[rev-vdW-DF2] Rh(PF3) adsorbed on Al/Rh-terminated RhAl(110) precovered with 11.9 Al per nm², 1.01 nm² cell: d(Rh_ads–Al_surf), shortest = 2.66 Å, Rh-P bond length of the adsorbed species = 2.18 Å, F-P bond length of the adsorbed species = 1.59 Å